DFT results

* AgZrCl7 in C2/m: r2SCAN+rVV10 magnetic moment per atom 0.00 μB/atom